{"formula": "AuNCO", "sg": "Pm, monoclinic", "case": "on the lattice of AgNCO", "xc": "HSE", "calculated band gap [eV]": 1.09}
{"formula": "Nb3B2", "sg": "P4/mbm, tetragonal", "xc": "BEEF-vdW", "calculated band gap [eV]": 0.00, "experiment": "band gap = 0 eV (metallic, no gap)"}
{"formula": "PtCuGaZn", "sg": "F-43m", "xc": "HSE", "bulk modulus [GPa]": 152}
{"formula": "ScPd6Ge2", "sg": "P-62m, hexagonal", "case": "on the lattice of ScPd6Sn2", "xc": "r²SCAN", "mean distance to the nearest neighbour [Å]": 2.643, "mean distance from the Ge site to its 11 nearest neighbours [Å]": 2.831}